DFT results

pyrochlore bismuth ruthenium oxide
functional: r²SCAN
shear modulus: 87 GPa
Young's modulus: 226 GPa

ordered Hf0.5Zr0.5Pt3 (space group P4/mmm, tetragonal)
functional: r²SCAN
magnetic moment: 0.00 μB per atom

(NO2)PtF6 (space group Cmmm), (111) surface
functional: r2SCAN+rVV10
work function: 7.98 eV

orthorhombic barium digermanide
functional: strained cells' stresses (r2SCAN+rVV10)
longitudinal modulus, as AMSET was given it: 63 GPa

alpha-Sr2VO4
functional: phonons alone in PBEsol, with the spins held in order, at 300 K
phonon-limited resistivity at 300 K: 39.78 μΩ cm

silver gallium tin selenide AgGaSnSe4 (space group I-4, tetragonal)
functional: r²SCAN
bulk modulus: 31 GPa

double perovskite Ba2NiMoO6 (space group Fm-3m)
functional: r2SCAN+U
remark: without LO-TO splitting
highest zone-center phonon: 778 cm⁻¹

ordered Mg0.25Zn0.75Se (space group I-42m, tetragonal)
functional: Boltzmann equation in the hybrid HSE06
share of the lattice thermal conductivity that is tunnelling between modes at 300 K by the Boltzmann equation in HSE06: 1.00 %
ratio of the best direction's lattice thermal conductivity to the worst's at 300 K by the Boltzmann equation in HSE06: 1.00
lattice thermal conductivity in its worst direction at 300 K by the Boltzmann equation in HSE06: 12.92 W/(m K)
mean width of the phonons, as a share of their frequency, at 300 K by the Boltzmann equation in HSE06: 0.80 %
mean lattice thermal conductivity at 300 K by the Boltzmann equation in HSE06: 12.93 W/(m K)
mean lattice thermal conductivity in HSE06 at 300 K in grains of 20 nm: 2.84 W/(m K)

calcium indium nitride Ca7In3N2 (space group Cmmm, orthorhombic)
functional: r²SCAN
formation energy: -0.79 eV per atom

CsTaB2O6 (space group Pmn2_1, orthorhombic), temperature: 300
functional: Boltzmann equation in PBEsol
mean width of the phonons, as a share of their frequency, at 300 K by the Boltzmann equation in PBEsol: 9.20 %

Ti-V compound TiV3 (space group Fm-3m, cubic)
functional: r2SCAN, with independent particles
film's extinction coefficient k at 248 nm: 3.25
film's refractive index n at 248 nm: 1.22

molybdenum osmium carbide Mo3Os2C (space group P4_132, cubic)
functional: r²SCAN
density: 14.01 g/cm³
energy above competing phases: 81 meV/atom
cohesive energy: 6.80 eV/atom
states at Fermi level: 0.55 per eV per atom